{"formula": "polar o-phase (Pca21) ZrO2 (111) film with 8 layers of metal ions and vacuum on both sides", "case": "polar axis ∥ c, double-sided H2O adsorption at 4 per 46 Å² per face", "xc": "r2SCAN+rVV10", "remark": "this method missed its lab check; includes the effect of the field from its faces' net charge", "average adsorption energy E_ads per H2O molecule, referenced to the clean slab (negative if favourable) [eV]": -1.264}
{"formula": "polar o-phase (Pca21) HfO2 (011) film with 8 layers of metal ions and vacuum on both sides", "case": "polar direction [001], 1×2 periodicity, OH⁻/H⁺ adsorbed on the positive/negative surface, 1 of each ion per 74 Å² cell", "xc": "PBEsol on r2SCAN+rVV10 geometries", "remark": "not checked against measurements; includes the effect of the field from its faces' net charge; rough, as the bare film leaves this phase", "E(products) − E(reactants) per pair of charges put on the faces when the bare slab takes up H2O [eV]": 0.634}
{"formula": "polar o-phase (Pca21) Hf0.5Zr0.5O2 (001) film with 6 layers of metal ions and vacuum on both sides", "case": "P ∥ c, alternating Hf/Zr planes, 2 H2O(ads) per face and 1 H⁺ moved (P+ face → P− face) per 26 Å²", "xc": "r2SCAN+rVV10", "remark": "not checked against measurements; rough, as the bare film leaves this phase", "ΔE_ads per cell for H2O on the clean film (negative for exothermic adsorption) [eV]": -6.948}